Simulation summary

| Formula | Symmetry | Functional | Result |
|---|---|---|---|
| NiTaTi | No. 69 | DFT-r2SCAN | number of electrons in occupied 3d states per Ti atom 2.9; centre of gravity of the occupied Ti 3d states with respect to the Fermi energy -1.60 eV; number of electrons in occupied 5d states per Ta atom 4.2; centre of gravity of the occupied Ta 5d states with respect to the Fermi energy -2.08 eV; number of electrons in occupied 3d states per Ni atom 8.7; centre of gravity of the occupied Ni 3d states with respect to the Fermi energy -2.77 eV |
| ordered SnTe0.75Se0.25 | No. 13 | r2SCAN+rVV10 | number of electrons in occupied 5s states per Sn atom 1.9; centre of gravity of the occupied Sn 5s states with respect to the Fermi energy -6.66 eV; number of electrons in occupied 5p states per Sn atom 1.9; number of electrons in occupied 5s states per Te atom 1.8; centre of gravity of the occupied Te 5s states with respect to the Fermi energy -11.87 eV; number of electrons in occupied 5p states per Te atom 4.3 |
| C7H19Cl2CuN3 | No. 2 | r2SCAN+rVV10 | number of electrons in occupied 2p states per C atom 3.0; centre of gravity of the occupied C 2p states with respect to the top of the valence band -5.61 eV; number of electrons in occupied 3p states per Cl atom 5.7; centre of gravity of the occupied Cl 3p states with respect to the top of the valence band -1.75 eV |
| C15 Co2Zr | No. 227 | DFT-r2SCAN | number of electrons in occupied 4d states per Zr atom 3.2; centre of gravity of the occupied Zr 4d states with respect to the Fermi energy -2.64 eV; number of electrons in occupied 3d states per Co atom 7.8; centre of gravity of the occupied Co 3d states with respect to the Fermi energy -2.52 eV |